Computed values

We ran LDA on Al1 Ga2 P3 (P3m1, No. 156) and found that its GH is 50.97 GPa, its isotropic Young's modulus in the Voigt–Reuss–Hill (VRH) scheme is 129.0 GPa, its elastic tensor component C11 is 169.3 GPa, its elastic tensor component C12 is 58.29 GPa and its elastic tensor component C13 is 47.92 GPa. When Br2 N2 V1 Y1 (R3m, No. 160) is calculated with PBE, the calculated lowest direct bandgap is 1.230 eV. We ran SevenNet-0+D3(BJ) (machine-learned potential) on ordered Ge0.5Si2.5N4 (R-3m, No. 166) ((0001) in-plane biaxial strain of +2.4%) and found that its V/N is 8.9 Å³/atom. We ran AM05 on Ag2PbGeTe4 (Ama2) (-1.6% biaxial strain in the (001) plane) and found that its V/N is 30.3 Å³/atom.